When ordered Si₀.₅Ge₂.₅C (P3m1) is calculated with r2SCAN (remark: doubtful: it includes the strain energy of another functional's geometry), the energy of formation is 1.0 eV/atom.